DFT results

GaAlNP (space group Pmc21) by GGA-PBEsol (remark: doubtful) -> ε(0) 13
RhIrO4 (space group Cmmm), neutral O vacancy (next to 2 Ir and 1 Rh), 24-atom cell, from the pure elements by SevenNet-0 (machine-learned potential) -> E_form 2.7 eV
monoclinic YTaO₄(100) slab (space group P2₁, No. 4), film thickness 10.2 Å by GGA-PBEsol -> E_vac − E_VBM 6.8 eV
α-NiS by revTPSS -> electronic density of states near the Fermi level (within about 0.4 eV) 0.709 states/eV per atom
AlN(101̄0) slab, film thickness 10.8 Å by SCAN -> E_vac − E_VBM 5.9 eV; vs experimental value: AlN (P63mc): ionisation energy 9.5 eV (air-exposed epitaxial film, unchanged after sputter and anneal, synchrotron ARUPS)
rock-salt CdS (space group Fm-3m), Zn substituting for Cd, 1 in 16 by SevenNet-l3i5 (machine-learned potential) -> energy of substitution 0.1 eV
2H-SiC(112̄0) slab (space group P6₃mc, No. 186), 7.7-Å-thick slab passivated with hydrogen by GGA-PBEsol -> surface formation energy with respect to the bulk and H₂ molecules 0.015 J/m^2
hexagonal CoAg(112̄0) slab (space group P6̄m2, No. 187), film thickness 5.3 Å by GGA-PBEsol -> mean nearest-neighbor separation 2.404 Å, height difference between the highest and lowest nuclei in the film 4.281 Å, shortest interatomic distance 2.191 Å